Task: estimate the r2SCAN result for Ca3V2O3S4 [P63] (at 600 K).
Answer: intragranular κ_lat along the a axis (grain size 100 nm) 0.81 W/(m K), single-grain lattice thermal conductivity κ_l (b axis, 100 nm grain) 0.81 W/(m K) and intragrain lattice thermal conductivity along c for a grain size of 100 nm 1.2 W/(m K)